Simulation summary

compound & system & functional & remark & Arrhenius parameter E$_{a}$ of molecular desorption at 250 °C [eV] & log10(ν$_{des}$ / s⁻¹) for desorption of the intact molecule at 250 °C & log10 of the first-order rate constant for molecular desorption in s⁻¹ at 150 °C & log10 of the first-order rate constant for molecular desorption in s⁻¹ at 250 °C \\
\hline
amorphous SiO$_{2}$ with 4.1 OH/nm² & bis(ethylcyclopentadienyl)ruthenium adsorbed on a full inhibitor layer of trimethoxy(phenyl)silane (bound by SiPh(OMe)3 + H* → SiC8H11O2* + CH4O; 2.1 per nm²), cell footprint 1.45 nm² & transition-state theory on r²SCAN+rVV10 & not checked against measurements; one patch of a glass that a learned potential made; the slab has a lower form; with estimated vibrations & 0.63 & 18.2 & 10.8 & 12.2 \\